| Formula | Space group | Functional | Result |
|---|---|---|---|
| RhPt4 | I4/m | r²SCAN | mean Bader charge (Rh) 0.30 e; mean Bader charge (Pt) -0.08 e |
| Pt₇Ca₂SrB₂ | R3̄m, rhombohedral | r²SCAN | mean Bader charge (Sr) 1.39 e; mean Bader charge (Ca) 1.42 e; mean Bader charge (Pt) -0.70 e; mean Bader charge (B) 0.32 e |
| Ru₂CrScC | P4/mmm, tetragonal | r²SCAN | nearest neighbours (Cr–C) 1.98 Å; nearest neighbours (Ru–C) 2.05 Å; nearest neighbours (Sc–Ru) 2.85 Å |
| Bi₃Te₄ | Cmmm, orthorhombic | r²SCAN+rVV10 | absorption of a small sphere in water (400 to 700 nm) 12 μm²/μm³; absorption of a small sphere in water (700 to 1350 nm) 4.7 μm²/μm³ |